First-principles data

* methylated amorphous SiO2 (a model of SiOCH), with 2.8 Si-CH3 and 1.4 OH per nm², WF6 adsorbed, 1.45 nm² cell: transition-state theory on rev-vdW-DF2//r2SCAN+rVV10 (remark: not checked against measurements; one patch of a glass that a learned potential made; the slab may have a lower form) log10 of the rate constant of molecular desorption in s⁻¹ (150 °C) 12.4